* CaO (calcium oxide) (Pm-3m, No. 221), (310) slab: r2SCAN+rVV10 (remark: perhaps lowered by a distortion) E_surf 0.92 J m⁻² [expt.: CaO (Fm-3m): mean surface energy 1.31 J/m² (heat of solution)]
* MgZnS2 (Pna21): HSEsol static dielectric constant κ 7.2